Calculated properties

Crystal & Symmetry & System & Theory & Remark & Workfunction [eV] \\
\hline
Fe$_{4}$RhPd$_{4}$ & I4/mmm, tetragonal & (100) facet, film 7.9 angstroms in thickness & PBEsol & - & 4.7 \\
SrPtGe & P2$_{1}$3, cubic & (001) facet, film 9.9 angstroms in thickness & PBEsol & - & 3.4 \\
MgPdAuZn & - & slab model of the (110) surface, slab thickness of about 13 Å & r²SCAN & - & 4.4 \\
CaNi$_{2}$Ga$_{2}$ & I4/mmm, tetragonal & (100) facet, film 6.1 angstroms in thickness & r²SCAN & - & 4.0 \\
Sc$_{2}$NiAl$_{4}$Ge$_{2}$ & I4/mmm, tetragonal & (001) facet, film 9.3 angstroms in thickness & vdW-DF3-opt1 & - & 3.5 \\
Ca$_{2}$Mg$_{3}$Ir & P6$_{3}$/mmc, hexagonal & (10$\bar{1}$0) facet, film 5.1 angstroms in thickness & PBEsol & - & 2.8 \\
La$_{3}$Pd$_{2}$NiSn$_{3}$ & P$\bar{6}$2m, hexagonal & (10$\bar{1}$0) facet, film 19.7 angstroms in thickness & r²SCAN & - & 2.7 \\
CaPd$_{4}$In$_{2}$ & I4/mcm, tetragonal & (101) facet, film 11.6 angstroms in thickness & r²SCAN & - & 4.0 \\
YHf4Ru5 & P4/mmm & (110) surface, 4.6 Å film & PBEsol & - & 4.1 \\
SrMg$_{2}$PtIn & I4mm, tetragonal & (100) facet, film 6.6 angstroms in thickness & LDA & - & 3.0 \\
Mn$_{2}$Bi$_{3}$ & - & slab model of the (0001) surface, t ≈ 9 Å, outermost Mn atoms replaced with Ti & PBEsol & - & 3.6 \\
Ir$_{4}$CuAl$_{5}$ & P4/mmm, tetragonal & (110) facet, film 6.3 angstroms in thickness & HSE06 & - & 5.0 \\
La$_{6}$RhCo$_{2}$ & P$\bar{3}$1m, trigonal & (11$\bar{2}$0) facet, film 13.9 angstroms in thickness & r²SCAN & - & 2.6 \\
Ru6Al5P & Immm & (001) surface, 18.8 Å film & r2SCAN+D3(BJ)-ATM & - & 4.7 \\
SrMg$_{2}$PtGa & I4mm, tetragonal & (100) facet, film 8.7 angstroms in thickness & r²SCAN & - & 3.4 \\
Mg2ZrIr3 & Cmmm & (010) surface, 13.4 Å film & r2SCAN+SOC & - & 4.5 \\
Sr$_{2}$Ca$_{2}$Mg & I4/mmm, tetragonal & (100) facet, film 4.2 angstroms in thickness & PBEsol & - & 2.8 \\
CoAgAl & I4mm, tetragonal & (100) facet, film 8.7 angstroms in thickness & r²SCAN & - & 4.2 \\
Mg$_{6}$AuGa & I4/mmm, tetragonal & (100) facet, film 7.4 angstroms in thickness & r²SCAN & - & 3.9 \\
TiNb$_{2}$Ru$_{6}$Al$_{3}$ & Immm, orthorhombic & (001) facet, film 19.4 angstroms in thickness & HSE12s & - & 4.5 \\
UCuSb$_{2}$ & P4/nmm, tetragonal & (101) facet, film 3.9 angstroms in thickness & LDA & - & 4.5 \\
Ni$_{2}$CuAl & I4/mmm, tetragonal & (100) facet, film 5.6 angstroms in thickness & LDA & - & 4.9 \\
CaNi$_{2}$In$_{2}$ & I4/mmm, tetragonal & (100) facet, film 4.3 angstroms in thickness & HISS & - & 3.5 \\
Ti$_{3}$Fe$_{2}$Pd & - & slab model of the (110) surface, ~8 Å thick, indexed on the ordered crystal's axes, outermost Fe replaced by Co & PBEsol & - & 4.2 \\
IrCo$_{3}$Ni & R3m, rhombohedral & (11$\bar{2}$0) facet, film 7.7 angstroms in thickness & PBEsol & - & 4.6 \\
HfTaGe & P4/nmm & (101) surface, 10.2 Å film & r²SCAN & - & 3.5 \\
MgSc3Au2 & P4/mmm & (101) surface, 13.0 Å film & PBEsol & - & 3.8 \\
Sc$_{2}$Pt$_{4}$AlGe & Amm2, orthorhombic & (010) facet, film 5.3 angstroms in thickness & r2SCAN+SOC & - & 4.1 \\
Pt$_{8}$PdAl$_{2}$ & C2/m, monoclinic & (001) facet, film 17.8 angstroms in thickness & r²SCAN & - & 5.0 \\
SrNiGe$_{2}$ & Cmmm, orthorhombic & (100) facet, film 8.3 angstroms in thickness & WC & doubtful: the cells may differ in a second way, such as a distortion that only some of them made, so their differences needn't come from the stated change & 3.3 \\
Hf2CuGa & Fm-3m & (110) surface, 4.6 Å film & HSE06 & - & 4.2 \\
Co$_{3}$Ni$_{2}$Ag & P$\bar{6}$m2, hexagonal & (11$\bar{2}$0) facet, film 5.1 angstroms in thickness & r²SCAN & - & 4.4 \\